Computed values

| Formula | System | Functional | Remark | Result |
|---|---|---|---|---|
| interstitial H in amorphous In-Ga-Zn oxide (In:Ga:Zn = 1:1:2) | 162-atom sample no. 6 | HSE06 + transition-state theory with r2SCAN prefactors | a learned potential made the glass; the activation energy is too high, to judge by measurements | log10 of the defect diffusion coefficient in cm²/s for charge state +1 at 100 °C -16.9; log10 of the defect diffusion coefficient in cm²/s for charge state +1 at 200 °C -13.7; log10 of the defect diffusion coefficient in cm²/s for charge state +1 at 300 °C -11.6; log10 of the defect diffusion coefficient in cm²/s for charge state +1 at 400 °C -10.2 |
| clean Cu2O(111) surface | surface Cu atom (bonded to 2 O; 0.6 Å below the adsorbate-free surface's top heavy atom) beside reacted 1,3-dimethylimidazol-2-ylidene (turned into C5H8N2O (with O from the slab, with no bond to the surface)), surface concentration Γ = 0.81 nm⁻² | r2SCAN ΔSCF on r2SCAN+rVV10 geometries | its lab check passed, but had no case like this; another termination may be more stable; the surface is metastable, as it has a lower form; includes a rearrangement of the slab; its calibration, in a metal, may not carry over; other products may be lower; less sure for a transition metal in a compound | Cu 2p3/2 core-level binding energy (CLBE, from the surface's pre-adsorption vacuum level, aligned to one measured peak) 937.58 eV |